Crystal & Space group & Theory & Remark & Formation energy from the elements [eV/atom] \\
\hline
ordered InSe$_{0.75}$S$_{0.25}$ & #156 & PBE+D3 & doubtful: it includes the strain energy of another functional's geometry & -0.6 \\